Calculations on an In atom (bonded to 5 O at 2.02 to 2.64 Å) in In-Zn-O in the amorphous phase (In:Zn at. ratio 2:1) (melt-quench model no. 3, without defects) with HSE06 on r2SCAN geometries (remark: such values missed their lab check, which had only other elements; a learned potential made the glass) yield a nuclear quadrupole interaction constant C_Q(¹¹⁵In) of 412 MHz.

With HSE06 on r2SCAN geometries, we obtain for an In atom (bonded to 6 O at 2.10 to 2.37 Å) in amorphous In-Ga-Zn-O (In:Ga:Zn = 5:1:6) (melt-quench model no. 5, without defects) (remark: such values missed their lab check, which had only other elements; a learned potential made the glass) a nuclear quadrupole interaction constant C_Q(¹¹⁵In) of -146 MHz.

With r2SCAN, we obtain for an In atom (with a share of the trapped electrons; neighbours O at 2.14, 2.22, 2.24, 2.24 and 2.26 Å; nearest metal Ga at 3.15 Å; 1.98 Å from the defect) at an O vacancy (charge 0; the missing O was bonded to 3 In and 1 Ga; nearest metals Ga at 1.6 Å, In at 2.0 Å, In at 2.3 Å, In at 2.7 Å and Ga at 3.4 Å) in In-Ga-O in the amorphous phase (In:Ga at. ratio 3:1) (remark: such values missed their lab check, which had only other elements; a learned potential made the glass; it may ionize in a larger cell; the sign means little, as η is near 1) a nuclear quadrupole interaction constant C_Q(¹¹⁵In) of 87 MHz and a η_Q of 1.

With r2SCAN, we obtain for an In atom (bonded to 6 O at 2.13 to 2.52 Å) in amorphous In-Ga-Zn-O (In:Ga:Zn = 3:2:1) (melt-quench model no. 5, without defects) (remark: such values missed their lab check, which had only other elements; a learned potential made the glass) a nuclear quadrupole interaction constant C_Q(¹¹⁵In) of -81 MHz and a η_Q of 0.45.

Calculations on an In atom (bonded to 5 O; to 6 O without the defect; 2.27 Å from the defect) at an O vacancy (charge +2; the missing O was bonded to 3 In; nearest metals In at 2.3 Å, In at 2.5 Å, In at 3.0 Å, In at 3.6 Å and In at 3.7 Å) in In-Zn-O in the amorphous phase (In:Zn at. ratio 5:1) with LAK on r2SCAN geometries (remark: such values missed their lab check, which had only other elements; a learned potential made the glass; includes a lasting rearrangement of the glass) yield a nuclear quadrupole interaction constant C_Q(¹¹⁵In) of 281 MHz.

Calculations on an In atom (bonded to 6 O; 3.79 Å from the defect) at an O vacancy with one H 2.1 Å away (charge -1; as H on metal; the missing O was bonded to 2 In and 1 Ga; the metals nearest to the vacant site are Ga at 1.6 Å, In at 2.0 Å, In at 2.2 Å, In at 3.7 Å and Ga at 3.7 Å) in In-Ga-O in the amorphous phase (In:Ga at. ratio 1:1) with r2SCAN (remark: such values missed their lab check, which had only other elements; a learned potential made the glass; it may ionize in a larger cell; metals trap two of the electrons, and in HSE06 such forms are almost never as stable as charge +1; the sign means little, as η is near 1) yield a nuclear quadrupole interaction constant C_Q(¹¹⁵In) of -197 MHz and a η_Q of 0.93.

With LAK on r2SCAN geometries, we obtain for an In atom (bonded to 5 O; 3.29 Å from the defect) at an O vacancy (charge +2; the missing O was bonded to 1 In and 1 Ga; nearest metals In at 2.3 Å, Zn at 2.9 Å, Ga at 3.1 Å, In at 3.2 Å and In at 3.3 Å) in non-crystalline InGaZnO4 formed by cooling at 3 kelvin per picosecond (remark: such values missed their lab check, which had only other elements; a learned potential made the glass; includes a lasting rearrangement of the glass) a nuclear quadrupole interaction constant C_Q(¹¹⁵In) of -197 MHz.

Calculations on an In atom (with a share of the trapped electrons; neighbours O at 2.16, 2.21, 2.23 and 2.26 Å; nearest metal Zn at 2.63 Å; 2.59 Å from the defect) at interstitial H (charge -1; as a hydroxyl; nearest metals Zn at 2.4 Å, Zn at 2.4 Å, Zn at 2.4 Å, Zn at 2.4 Å and In at 2.5 Å) in In-Zn-O in the amorphous phase (In:Zn at. ratio 1:2) with LAK on r2SCAN geometries (remark: such values missed their lab check, which had only other elements; a learned potential made the glass; it may ionize in a larger cell; metals trap two of the electrons, and in HSE06 such forms are almost never as stable as charge +1) yield a nuclear quadrupole interaction constant C_Q(¹¹⁵In) of -345 MHz and a η_Q of 0.47.

With HSE06 on r2SCAN geometries, we obtain for an In atom (bonded to 6 O at 2.09 to 2.35 Å) in amorphous In-Ga-Zn-O (In:Ga:Zn = 3:1:1) (melt-quench model no. 7, without defects) (remark: such values missed their lab check, which had only other elements; a learned potential made the glass; the sign means little, as η is near 1) a nuclear quadrupole interaction constant C_Q(¹¹⁵In) of 128 MHz.

With r2SCAN, we obtain for an In atom (bonded to 6 O; 3.76 Å from the defect) at an O vacancy (charge +2; the missing O was bonded to 1 In and 2 Ga; nearest metals Ga at 2.1 Å, In at 2.2 Å, Ga at 2.6 Å, Ga at 2.8 Å and In at 3.6 Å) in In-Ga-O in the amorphous phase (In:Ga at. ratio 2:1) (remark: such values missed their lab check, which had only other elements; a learned potential made the glass; includes a lasting rearrangement of the glass) a nuclear quadrupole interaction constant C_Q(¹¹⁵In) of -195 MHz and a η_Q of 0.16.

Calculations on an In atom (neighbours O at 2.18, 2.22, 2.22, 2.25 and 2.44 Å; H at 1.79 Å; nearest metal Zn at 3.00 Å; 1.79 Å from the defect) at an O vacancy holding one H (charge -1; as H on metal; the missing O was bonded to 3 In; nearest metals In at 2.1 Å, In at 2.6 Å, In at 2.6 Å, Ga at 2.6 Å and Ga at 3.1 Å) in amorphous In-Ga-Zn oxide (In:Ga:Zn = 2:1:3) with r2SCAN (remark: such values missed their lab check, which had only other elements; a learned potential made the glass; the structure isn't a minimum in HSE06; it may ionize in a larger cell; metals trap two of the electrons, and in HSE06 such forms are almost never as stable as charge +1) yield a nuclear quadrupole interaction constant C_Q(¹¹⁵In) of -310 MHz and a η_Q of 0.54.

With r2SCAN, we obtain for an In atom (bonded to 5 O; 3.31 Å from the defect) at an O vacancy with one H 2.3 Å away (charge -1; as H on metal; the missing O was bonded to 1 In, 1 Ga and 1 Zn; the metals nearest to the vacant site are Ga at 1.6 Å, In at 1.8 Å, Zn at 2.6 Å, Zn at 2.9 Å and Ga at 3.4 Å) in amorphous In-Ga-Zn-O (In:Ga:Zn = 2:1:1) (remark: such values missed their lab check, which had only other elements; a learned potential made the glass; metals trap two of the electrons, and in HSE06 such forms are almost never as stable as charge +1) a nuclear quadrupole interaction constant C_Q(¹¹⁵In) of 279 MHz and a η_Q of 0.79.